Calculated properties

HSE06 (partly with r²SCAN force constants) + T-matrix and Boltzmann transport run on alpha-Al2O3 (space group R-3c), Mn on Al's site, charge +1, 3 unpaired electrons, no free-carrier scattering, 1e20 defects/cm³, averaged over directions (remark: the same calculation in r2SCAN missed its lab check on dopants that give free carriers; the defect's scattering is probably a little low; leaves out scattering by the defect's spin or reorientation) finished: phononic thermal conductivity kph at 200 K = 63.1 W m⁻¹ K⁻¹, phononic thermal conductivity kph at 400 K = 24.2 W m⁻¹ K⁻¹, phononic thermal conductivity kph at 600 K = 15.7 W m⁻¹ K⁻¹
r2SCAN run on Pd (space group Fm-3m), C–vacancy complex, C adjacent to 5 Pd (remark: not checked against measurements; run without spin, though r2SCAN would give the crystal moments; a site further from the vacancy may bind it more) finished: binding energy of interstitial carbon to the vacancy excluding ZPE (positive for attraction) = 0.05 eV, E_bind(C_i–vacancy) incl. ZPE (attraction positive) = 0.04 eV